When the neutral Pb self-interstitial in B1 PbSe (32-atom cell) is calculated with AM05 (remark: doubtful), the net spin magnetization integrated over the cell is 0.500 μB and the largest atomic spin magnetic moment is 0.028 μB.
We ran mBJ on a neutral vacancy on the K sublattice in ordered K0.5Na0.5I (R-3m, no. 166) (28-atom cell) and found that its net spin magnetization integrated over the cell is 1 μB and its largest atomic spin magnetic moment is 0.110 μB.
When Zn incorporated on the Al sublattice in AlCl3 (C2/m, no. 12) (under -1.5% of biaxial strain in the (001) plane, 25% Zn) is calculated with r2SCAN meta-GGA, the net spin magnetization integrated over the cell is 1 μB and the largest atomic spin magnetic moment is 0.116 μB.
We ran r²SCAN+D3(BJ) on P incorporated on the C sublattice (site 6 of 6) in SnSi5C6 (P3m1, no. 156) (1 in 24) (remark: doubtful) and found that its net spin magnetization integrated over the cell is 0.243 μB and its largest atomic spin magnetic moment is 0.014 μB.
When a neutral K vacancy (10-fold site) in K4CdP2 (R-3m) (28-atom cell) is calculated with DFT (PBE), the net spin magnetization integrated over the cell is 0.997 μB and the largest atomic spin magnetic moment is 0.051 μB.
When Cl incorporated on the Te sublattice (next to 3 Ge and 3 Sb) in a sheet of GeSb2SeTe3 (1 in 12) is calculated with r2SCAN meta-GGA (remark: doubtful: the moment doesn't fit the electron count, so bands are partly filled on this k-mesh), the net spin magnetization integrated over the cell is 0.556 μB and the largest atomic spin magnetic moment is 0.034 μB.
We ran PBE+D3(BJ) on a neutral F vacancy (site 2 of 4) in AlF3 (Cmcm) (24-atom cell) and found that its net spin magnetization integrated over the cell is 1 μB and its largest atomic spin magnetic moment is 0.306 μB.
We ran SCAN on Fe incorporated on the Ga sublattice (site 1 of 3) in ordered Ga0.6Al0.4As (Cm, no. 8) (1 in 9) and found that its net spin magnetization integrated over the cell is 5 μB and its largest atomic spin magnetic moment is 3.583 μB.
When a neutral Sb vacancy in ScGe2SbTe5 (P3m1) (36-atom cell) is calculated with rVV10 (remark: doubtful), the net spin magnetization integrated over the cell is 0.487 μB and the largest atomic spin magnetic moment is 0.038 μB.
When Ge substituting for As in Ga4P3As (P3m1) (1 in 4) is calculated with DFT (PBE) (remark: doubtful: the moment doesn't fit the electron count, so bands are partly filled on this k-mesh), the net spin magnetization integrated over the cell is 0.556 μB and the largest atomic spin magnetic moment is 0.103 μB.
When Ti incorporated on the In sublattice in NaInSe2 (R-3m, no. 166) (25% Ti) is calculated with r2SCAN meta-GGA (remark: doubtful), the net spin magnetization integrated over the cell is 0.999 μB.
When a neutral Se-on-W antisite in WMoSe2Te2 (P-6m2) (24-atom cell) is calculated with HSE06 hybrid DFT (remark: doubtful), the net spin magnetization integrated over the cell is 0.500 μB and the largest atomic spin magnetic moment is 0.061 μB.
We ran r2SCAN meta-GGA on Cd incorporated on the In sublattice in rh-In2O3 (25% Cd) and found that its net spin magnetization integrated over the cell is 1 μB and its largest atomic spin magnetic moment is 0.161 μB.
We ran DFT (PBEsol) on a neutral Si vacancy (site 13 of 15) in GeSi15 (P3m1) (48-atom cell) (remark: doubtful: the moment doesn't fit the electron count, so bands are partly filled on this k-mesh) and found that its net spin magnetization integrated over the cell is 0.504 μB and its largest atomic spin magnetic moment is 0.054 μB.
We ran DFT (PBEsol) on a neutral Si vacancy in willemite-II Si3N4 (I-43d) (28-atom cell) and found that its net spin magnetization integrated over the cell is 4 μB and its largest atomic spin magnetic moment is 0.436 μB.
When Zn substituting for Ga (site 2 of 2) in defect chalcopyrite CdGa2S4 (I-4) (1 in 10) is calculated with revPBE (remark: doubtful: a missing or small moment may come from starting with too little spin, or none), the net spin magnetization integrated over the cell is 0.000 μB and the largest atomic spin magnetic moment is 0.000 μB.
When As incorporated on the S sublattice (site 1 of 4) in ordered Cd0.4Zn0.6S0.8Se0.2 (R3m, no. 160) (6.25% As) is calculated with DFT (PBEsol) (remark: doubtful: the moment doesn't fit the electron count, so bands are partly filled on this k-mesh), the net spin magnetization integrated over the cell is 0.556 μB and the largest atomic spin magnetic moment is 0.128 μB.
When a neutral vacancy on the Ge sublattice (site 1 of 2) in ordered Ge2.5Si0.5N4 (I-4, no. 82) (28-atom cell) is calculated with DFT-LDA, the net spin magnetization integrated over the cell is 4 μB and the largest atomic spin magnetic moment is 0.743 μB.
When P incorporated on the S sublattice in a sheet of MoSSe (12.5% P) is calculated with DFT (PBE), the net spin magnetization integrated over the cell is 1 μB and the largest atomic spin magnetic moment is 0.132 μB.
When a neutral O vacancy (site 3 of 3) in MnV2O6 (C2/m) (27-atom cell) is calculated with PBEsol+U, the net spin magnetization integrated over the cell is 15 μB and the largest atomic spin magnetic moment is 4.514 μB.
When Ca incorporated on the In sublattice in NaInF4 (R-3m, no. 166) (1 in 4) is calculated with DFT (PBEsol), the net spin magnetization integrated over the cell is 1 μB and the largest atomic spin magnetic moment is 0.187 μB.
When the neutral As self-interstitial in cubic BAs (F-43m, no. 216) (32-atom cell) is calculated with optB86b-vdW (remark: doubtful: the moment doesn't fit the electron count, so bands are partly filled on this k-mesh), the net spin magnetization integrated over the cell is 0.709 μB and the largest atomic spin magnetic moment is 0.098 μB.
When a neutral vacancy on the Rb sublattice in RbBF4 (Cmcm, no. 63) (36-atom cell) is calculated with DFT (PBE), the net spin magnetization integrated over the cell is 1 μB and the largest atomic spin magnetic moment is 0.100 μB.
We ran r2SCAN meta-GGA on a neutral vacancy on the Si sublattice (site 1 of 2) in ordered Hf0.5Zr0.5SiO4 (I-4m2, no. 119) (36-atom cell) and found that its net spin magnetization integrated over the cell is 4 μB and its largest atomic spin magnetic moment is 0.761 μB.